Computed values

| formula | system | theory | remark | XPS chemical shift of Mg 2p3/2 from the substrate component [eV] |
|---|---|---|---|---|
| pristine MgO(100) | surface Mg atom (bonded to 5 O, and to F of the adsorbate; 0.2 Å above the adsorbate-free surface's top heavy atom; one of 2 alike) beside reacted NF3 (split into FN (on Mg and O) and 2 × F (on Mg)), surface concentration Γ = 0.71 nm⁻² | PBEsol ΔSCF on r²SCAN+rVV10 geometries | its lab check passed, but had no case like this; other products may be lower | 0.56 |